hexagonal Co(0001) on rhombohedral MoS2(0001) by r2SCAN+rVV10 (remark: this method failed a lab check: work of separation) → work of separation W_sep 1.17 J/m²
SnS2/phosphorene vdW heterojunction by r2SCAN+rVV10 with HSE06 band edges (remark: unreliable, as it has next to no gap; this method failed a lab check: barrier for holes) → hole barrier from phosphorene into SnS2 1.84 eV